{"compound": "Ru2ScSn", "space_group": "Fm-3m", "method": "r2SCAN", "density [g/cm³]": 9.35, "energy above competing phases [meV/atom]": -35, "cohesive energy [eV/atom]": 5.51, "states at Fermi level [per eV per atom]": 0.90}
{"compound": "Ge3Li6Pt8Rh4Si3(0001) surface", "space_group": "P-3m1", "method": "r2SCAN", "remark": "on the Li side of (0001), next to Li and Rh", "barrier to splitting adsorbed CO2 in r2SCAN [eV]": 1.25, "transition-state energy for splitting CO2 in r2SCAN [eV]": -0.84}